DFT results

Sc$_{2}$CsF$_{7}$ (Cmmm, no. 65) was studied in r²SCAN, where its effective mass of electrons equals 2.53 mₑ.

RaAs$_{2}$O$_{6}$ (P$\bar{3}$1m, no. 162) was studied in TASK, where its effective mass of electrons equals 0.54 mₑ.

Ga$_{2}$MgGeN$_{4}$ (I$\bar{4}$2m, no. 121) was studied in GGA-PBEsol, where its effective mass of electrons equals 0.19 mₑ.

Within LAK, SnAl$_{2}$PbO$_{6}$ (Amm2, no. 38) is found to have an effective mass of electrons of 0.62 mₑ.

Within rev-vdW-DF2, GaAsSiS (P3m1, no. 156) (remark: doubtful) is found to have an effective mass of electrons of 0.45 mₑ.

Within GGA-PBEsol, KCaP (P4/nmm) is found to have an effective mass of electrons of 0.38 mₑ.

Within GGA-PBEsol, Ag3TaTe4 (P-43m) is found to have an effective mass of electrons of 1.01 mₑ.

Ga4Al2As5P (Cm) was studied in GGA-PBEsol, where its effective mass of electrons equals 0.11 mₑ.

Within LDA, AsSb$_{3}$STe$_{5}$ (R3m, no. 160) (remark: doubtful: the gap is so narrow that the bands may be inverted) is found to have an effective mass of electrons of 0.10 mₑ.

MgLiTeI (P3m1, no. 156) was studied in GGA-PBEsol, where its effective mass of electrons equals 0.20 mₑ.

Within r²SCAN, AlIn$_{2}$ScN$_{4}$ (Cmmm, no. 65) is found to have an effective mass of electrons of 0.18 mₑ.

SbAsV2O8 (P2) was studied in r²SCAN, where its effective mass of electrons equals 1.32 mₑ.

GaInCu$_{2}$O$_{4}$ (Pnnm, no. 58) was studied in GGA-PBEsol, where its effective mass of electrons equals 0.48 mₑ.

HgNaSbO$_{4}$ (I$\bar{4}$, no. 82) was studied in GAM, where its effective mass of electrons equals 0.39 mₑ.

Within GGA-PBEsol, PbKSb (P6$_{3}$mc, no. 186) (remark: doubtful: the gap is so narrow that the bands may be inverted) is found to have an effective mass of electrons of 0.23 mₑ.

Mo$_{3}$S$_{2}$Se$_{3}$Te (Cm, no. 8) was studied in rVV10 (remark: doubtful), where its effective mass of electrons equals 0.66 mₑ.